Computed values

| Compound | System | Theory | Remark | Result |
|---|---|---|---|---|
| OSG (SiCOH) with one methyl group per Si atom (modeled as Si22C22O33H66) | one HCl molecule | transition-state theory on PBE0-D3(BJ) on r2SCAN+rVV10 geometries | not checked against measurements; the glass is a bond-switching model; uncertain by an order of magnitude or more; a real film may be far more permeable; in some cells a lower path may be missing, or the top is approximate, as no saddle converged, or one of the path's saddles is unconfirmed, so the barrier may be too low | log10 of the permeability in mol/(m s Pa) (dilute gas, 200 °C, median over 5 cells) -15.8; log10 of the permeability in mol/(m s Pa) (dilute gas, 400 °C, median over 5 cells) -15.6 |
| 7 at.% F-doped silica glass (SiOF) modeled as Si36F8O68 | one triplet O2 molecule | transition-state theory on r2SCAN+rVV10 | not checked against measurements; the glass is a bond-switching model; the search can miss sites where the gas takes an electron or reacts; uncertain by an order of magnitude or more; a real film may be far more permeable; in some cells the top is approximate, as no saddle converged | log10 of the permeability in mol/(m s Pa) (dilute gas, 25 °C, median over 5 cells) -20.6; log10 of the permeability in mol/(m s Pa) (dilute gas, 200 °C, median over 5 cells) -18.5; log10 of the permeability in mol/(m s Pa) (dilute gas, 400 °C, median over 5 cells) -17.4; log10 of the permeability in mol/(m s Pa) (dilute gas, 900 °C, median over 5 cells) -16.1 |
| Si32C16O48H32 supercell representing OSG (SiCOH) with one CH2 bridge per three oxygen bridges | one Xe atom, in the ring of 11 Si, 3 C and 8 O atoms forming one cell's bottleneck, centered 1.23 Å from the closest atom of the undeformed glass, with a closest contact of 2.44 Å between Xe and H | transition-state theory on r2SCAN+rVV10 | not checked against measurements; the glass is a bond-switching model; uncertain by an order of magnitude or more; a real film may be far more permeable | log10 of the permeability in mol/(m s Pa) (that cell's, dilute gas, 200 °C) -40.1; log10 of the permeability in mol/(m s Pa) (that cell's, dilute gas, 400 °C) -32.5 |
| amorphous SiOₓ with x = 1.75 (modelled as Si40O70) | one H2O molecule, at one cell's bottleneck, in a ring of 7 Si and 6 O atoms, centred 2.37 Å from the nearest atom of the undisturbed glass, closest contact H to O 1.94 Å | transition-state theory on r2SCAN+rVV10 | not checked against measurements; the glass is a bond-switching model; may hold only below about 10^3 Pa; uncertain by an order of magnitude or more; a real film may be far more permeable | log10 of the permeability in mol/(m s Pa) (that cell's, dilute gas, 25 °C) -15.5 |
| amorphous HfAl2O5 | one He atom | transition-state theory on rev-vdW-DF2 on r2SCAN+rVV10 geometries | not checked against measurements; a learned potential made the glass; uncertain by an order of magnitude or more; a real film may be far more permeable | log10 of the permeability in mol/(m s Pa) (dilute gas, 25 °C, median over 5 cells) -42.7; log10 of the permeability in mol/(m s Pa) (dilute gas, 200 °C, median over 5 cells) -31.8; log10 of the permeability in mol/(m s Pa) (dilute gas, 400 °C, median over 5 cells) -26.4 |
| Si4O5N2 in the amorphous state | one H2 molecule, passing through a ring of 7 Si, 1 N and 6 O at one periodic cell's bottleneck, centred 1.79 Å from the nearest atom of the undisturbed structure, closest contact 2.20 Å between H of the gas and O of the glass | transition-state theory on r2SCAN+rVV10 | not checked against measurements; a learned potential made the glass; uncertain by an order of magnitude or more; a real film may be far more permeable | log10 of the permeability in mol/(m s Pa) (that cell's, dilute gas, 25 °C) -28.9; log10 of the permeability in mol/(m s Pa) (that cell's, dilute gas, 200 °C) -22.9; log10 of the permeability in mol/(m s Pa) (that cell's, dilute gas, 400 °C) -19.9; log10 of the permeability in mol/(m s Pa) (that cell's, dilute gas, 900 °C) -16.7 |
| C96H54 model of a-C:H at 36 at% H | one H2O molecule, one simulation cell's bottleneck, ring of 17 C atoms, centered 1.56 Å from the closest atom of the pristine glass, closest contact O···H = 1.92 Å | transition-state theory on r2SCAN+rVV10 | not checked against measurements; the glass is a bond-switching model; may hold only below about 10^3 Pa; for the intact gas, which may also react with the glass; uncertain by an order of magnitude or more; a real film may be far more permeable | log10 of the permeability in mol/(m s Pa) (that cell's, dilute gas, 25 °C) -34.4 |
| amorphous Si3N4 | one Ar atom, at one cell's bottleneck, in a ring of 7 Si and 7 N atoms, centred 1.15 Å from the nearest atom of the undisturbed glass, closest contact Ar to N 2.51 Å | transition-state theory on r2SCAN+rVV10 | not checked against measurements; a learned potential made the glass; bonds of the glass change; a lower path may be missing; uncertain by an order of magnitude or more; a real film may be far more permeable | log10 of the permeability in mol/(m s Pa) (that cell's, dilute gas, 25 °C) -137.2; log10 of the permeability in mol/(m s Pa) (that cell's, dilute gas, 200 °C) -91.8; log10 of the permeability in mol/(m s Pa) (that cell's, dilute gas, 400 °C) -68.8; log10 of the permeability in mol/(m s Pa) (that cell's, dilute gas, 900 °C) -45.6 |
| H-containing amorphous SiOCN (11 at.% H, simulated as Si40O40N18C10H14) | one Xe atom | transition-state theory on rev-vdW-DF2 on r2SCAN+rVV10 geometries | not checked against measurements; the glass is a bond-switching model; may hold only below about 10^4 Pa; uncertain by an order of magnitude or more; a real film may be far more permeable | log10 of the permeability in mol/(m s Pa) (dilute gas, 25 °C, median over 5 cells) -57.2 |
| amorphous SiO2 (low density) | one Ne atom | transition-state theory on rev-vdW-DF2 on r2SCAN+rVV10 geometries | not checked against measurements; the glass is a bond-switching model; may be far too high, as there is hardly a barrier; uncertain by an order of magnitude or more; a real film may be far more permeable; in some cells the barrier is only a lower bound for its path, or a lower path may be missing, or the top is approximate, as no saddle converged | log10 of the permeability in mol/(m s Pa) (dilute gas, 25 °C, median over 5 cells) -12.0; log10 of the permeability in mol/(m s Pa) (dilute gas, 200 °C, median over 5 cells) -12.2; log10 of the permeability in mol/(m s Pa) (dilute gas, 400 °C, median over 5 cells) -12.2; log10 of the permeability in mol/(m s Pa) (dilute gas, 900 °C, median over 5 cells) -12.3 |
| amorphous TiO2 | one H2 molecule, at one cell's bottleneck, in a ring of 4 Ti and 4 O atoms, centred 1.83 Å from the nearest atom of the undisturbed glass, closest contact H to O 1.91 Å | transition-state theory on r2SCAN+rVV10 | not checked against measurements; a learned potential made the glass; for the intact gas, which may also react with the glass; uncertain by an order of magnitude or more; a real film may be far more permeable | log10 of the permeability in mol/(m s Pa) (that cell's, dilute gas, 25 °C) -40.3; log10 of the permeability in mol/(m s Pa) (that cell's, dilute gas, 200 °C) -30.4; log10 of the permeability in mol/(m s Pa) (that cell's, dilute gas, 400 °C) -25.5 |
| Al2SiO5 in the amorphous state | one H2 molecule, passing through a ring of 2 Al, 3 Si and 5 O at one periodic cell's bottleneck, centred 1.64 Å from the nearest atom of the undisturbed structure, closest contact 2.00 Å between H of the gas and O of the glass | transition-state theory on r2SCAN+rVV10 | not checked against measurements; a learned potential made the glass; uncertain by an order of magnitude or more; a real film may be far more permeable | log10 of the permeability in mol/(m s Pa) (that cell's, dilute gas, 25 °C) -37.4; log10 of the permeability in mol/(m s Pa) (that cell's, dilute gas, 200 °C) -28.5; log10 of the permeability in mol/(m s Pa) (that cell's, dilute gas, 400 °C) -24.0; log10 of the permeability in mol/(m s Pa) (that cell's, dilute gas, 900 °C) -19.4 |
| hydrogenated amorphous silicon carbon nitride (SiCN:H) with 21 at.% H (model composition Si46N32C26H28) | one CH4 molecule, bottleneck of one simulation box, ring composition Si7C5N2, nearest atom of the unperturbed glass 1.33 Å from the center, minimum guest–host separation r(H···H) = 1.50 Å | transition-state theory on r2SCAN+rVV10 | not checked against measurements; the glass is a bond-switching model; bonds of the glass change; for the intact gas, which may also react with the glass; uncertain by an order of magnitude or more; a real film may be far more permeable | log10 of the permeability in mol/(m s Pa) (that cell's, dilute gas, 25 °C) -102.7; log10 of the permeability in mol/(m s Pa) (that cell's, dilute gas, 200 °C) -70.5; log10 of the permeability in mol/(m s Pa) (that cell's, dilute gas, 400 °C) -54.2 |
| amorphous silicon oxycarbide with 9% C and no H (modelled as Si42C10O64) | one NH3 molecule | transition-state theory on r2SCAN on r2SCAN+rVV10 geometries | not checked against measurements; the glass is a bond-switching model; may hold only below about 10^-3 Pa; for the intact gas, which may also react with the glass; uncertain by an order of magnitude or more; a real film may be far more permeable; in some cells a lower path may be missing | log10 of the permeability in mol/(m s Pa) (dilute gas, 25 °C, median over 5 cells) -24.8 |
| hydrogenated amorphous silicon nitride (SiN:H) with 20% H (modelled as Si44N62H26) | one triplet O2 molecule | transition-state theory on rev-vdW-DF2 on r2SCAN+rVV10 geometries | not checked against measurements; the glass is a bond-switching model; the search can miss sites where the gas takes an electron or reacts; for the intact gas, which may also react with the glass; may be too low, as a cell with no path isn't counted; uncertain by an order of magnitude or more; a real film may be far more permeable; in some cells the gas is partly an ion, which semilocal DFT favours, or some of the gas's spin passes to the glass | log10 of the permeability in mol/(m s Pa) (dilute gas, 25 °C, median over 4 cells) -47.2; log10 of the permeability in mol/(m s Pa) (dilute gas, 200 °C, median over 4 cells) -35.6; log10 of the permeability in mol/(m s Pa) (dilute gas, 400 °C, median over 4 cells) -29.6 |
| borophosphosilicate glass with three B and two P to 14 Si (modelled as Si28B6P4O75) | one HF molecule | transition-state theory on r2SCAN on r2SCAN+rVV10 geometries | not checked against measurements; the glass is a bond-switching model; may hold only below about 10^1 Pa; for the intact gas, which may also react with the glass; uncertain by an order of magnitude or more; a real film may be far more permeable | log10 of the permeability in mol/(m s Pa) (dilute gas, 25 °C, median over 5 cells) -16.0 |
| H-containing amorphous SiBCN (8 at.% H, simulated as Si28B24N54C8H10) | one CO molecule, in the ring of 7 Si, 2 B and 9 N atoms forming one cell's bottleneck, centered 1.65 Å from the closest atom of the undeformed glass, with a closest contact of 1.93 Å between C and H | transition-state theory on r2SCAN+rVV10 | not checked against measurements; the glass is a bond-switching model; may hold only below about 10^4 Pa; for the intact gas, which may also react with the glass; uncertain by an order of magnitude or more; a real film may be far more permeable | log10 of the permeability in mol/(m s Pa) (that cell's, dilute gas, 25 °C) -25.3 |
| Si2N2O in the amorphous state | one He atom | transition-state theory on r2SCAN+rVV10 | not checked against measurements; a learned potential made the glass; uncertain by an order of magnitude or more; a real film may be far more permeable | log10 of the permeability in mol/(m s Pa) (dilute gas, 25 °C, median over 5 cells) -29.6; log10 of the permeability in mol/(m s Pa) (dilute gas, 200 °C, median over 5 cells) -23.6; log10 of the permeability in mol/(m s Pa) (dilute gas, 400 °C, median over 5 cells) -20.5; log10 of the permeability in mol/(m s Pa) (dilute gas, 900 °C, median over 5 cells) -17.4 |
| Si27C18O45H54 model of organosilicate glass (SiCOH) with a methyl-to-silicon ratio of 2:3 | one H2O molecule, at the bottleneck in one periodic cell, closest contact 2.08 Å between H of the gas and H of the glass, opening centred 2 Å from the nearest atom of the undisturbed structure | transition-state theory on r2SCAN+rVV10 | not checked against measurements; the glass is a bond-switching model; may hold only below about 10^5 Pa; a lower path may be missing; uncertain by an order of magnitude or more; a real film may be far more permeable | log10 of the permeability in mol/(m s Pa) (that cell's, dilute gas, 25 °C) -13.9 |
| phosphosilicate glass with one P to eight Si (modelled as Si32P4O74) | one HF molecule, at one cell's bottleneck, in a ring of 6 Si, 2 P and 8 O atoms, centred 2.18 Å from the nearest atom of the undisturbed glass, closest contact H to O 1.66 Å | transition-state theory on r2SCAN+rVV10 | not checked against measurements; the glass is a bond-switching model; uncertain by an order of magnitude or more; a real film may be far more permeable | log10 of the permeability in mol/(m s Pa) (that cell's, dilute gas, 200 °C) -16.6; log10 of the permeability in mol/(m s Pa) (that cell's, dilute gas, 400 °C) -16.1; log10 of the permeability in mol/(m s Pa) (that cell's, dilute gas, 900 °C) -15.5 |
| sp²-bonded a-BN | one N2 molecule, at one cell's bottleneck, in a ring of 5 B and 5 N atoms, centred 1.93 Å from the nearest atom of the undisturbed glass, closest contact N to B 1.95 Å | transition-state theory on r2SCAN+rVV10 | not checked against measurements; the glass is a bond-switching model; for the intact gas, which may also react with the glass; uncertain by an order of magnitude or more; a real film may be far more permeable | log10 of the permeability in mol/(m s Pa) (that cell's, dilute gas, 25 °C) -110.6; log10 of the permeability in mol/(m s Pa) (that cell's, dilute gas, 200 °C) -75.7; log10 of the permeability in mol/(m s Pa) (that cell's, dilute gas, 400 °C) -58.1 |
| OSG (SiCOH) with one methyl group per three Si atoms (modeled as Si30C10O55H30) | one NO molecule, one amorphous cell, at the diffusion path's bottleneck, nearest atom 1.8 Å from its center in the gas-free matrix, minimum penetrant–matrix distance O–H 2.44 Å | transition-state theory on r2SCAN+rVV10 | not checked against measurements; the glass is a bond-switching model; the search can miss sites where the gas takes an electron or reacts; the top is approximate, as no saddle converged; uncertain by an order of magnitude or more; a real film may be far more permeable | log10 of the permeability in mol/(m s Pa) (that cell's, dilute gas, 25 °C) -14.3; log10 of the permeability in mol/(m s Pa) (that cell's, dilute gas, 200 °C) -14.2; log10 of the permeability in mol/(m s Pa) (that cell's, dilute gas, 400 °C) -14.1 |
| amorphous SiO2 with one OH group to six Si (modelled as Si36O75H6) | one HCl molecule | transition-state theory on r2SCAN on r2SCAN+rVV10 geometries | not checked against measurements; the glass is a bond-switching model; may hold only below about 10^5 Pa; uncertain by an order of magnitude or more; a real film may be far more permeable; in some cells the top is approximate, as no saddle converged, or a lower path may be missing | log10 of the permeability in mol/(m s Pa) (dilute gas, 25 °C, median over 5 cells) -32.9 |
| hydrogenated amorphous silicon, with 10% H (modelled as H12Si108) | one Ne atom | transition-state theory on PBE0-D3(BJ) on r2SCAN+rVV10 geometries | not checked against measurements; a learned potential made the glass; uncertain by an order of magnitude or more; a real film may be far more permeable; in some cells the top is approximate, as no saddle converged | log10 of the permeability in mol/(m s Pa) (dilute gas, 25 °C, median over 5 cells) -51.2; log10 of the permeability in mol/(m s Pa) (dilute gas, 200 °C, median over 5 cells) -37.6; log10 of the permeability in mol/(m s Pa) (dilute gas, 400 °C, median over 5 cells) -30.6 |
| hydrogenated amorphous silicon carbon nitride (SiCN:H) with 39 at.% H (model composition Si36N22C28H54) | one CO2 molecule | transition-state theory on r2SCAN on r2SCAN+rVV10 geometries | not checked against measurements; the glass is a bond-switching model; may hold only below about 10^4 Pa; for the intact gas, which may also react with the glass; uncertain by an order of magnitude or more; a real film may be far more permeable; in some cells the top is approximate, as no saddle converged | log10 of the permeability in mol/(m s Pa) (dilute gas, 25 °C, median over 5 cells) -24.1 |